First-principles data

Crystal; Space group; System; Theory; Remark; Surface energy [J/m2]
BeSnAs2; Pna21; (010) surface; DFT (r2SCAN); -; 0.73
hexagonal NiAg4Sn4(11-20) surface; P-6m2; ISPIN = 1; DFT (r2SCAN); -; 0.73
monoclinic LiBa24Sb6I29(2 0 -1) surface; C2/m; -; DFT (r2SCAN); may be polar; 0.16
cubic Ta6NiOs(2 0 1) surface; Pm-3; ISPIN = 1; DFT (r2SCAN); -; 3.01
orthorhombic BaMgHfSe4(0 0 1) surface; Pnma; -; DFT (r2SCAN); -; 0.45
Ti3Al7; P-4m2; (115) surface; DFT (r2SCAN); -; 1.53
hexagonal Zr2Co3Ga(11-22) surface; P6_3/mmc; ISPIN = 1; DFT (PBEsol); -; 2.32
triclinic PmCd2F7(10-10) surface; P-1; -; r2SCAN+rVV10; -; 0.92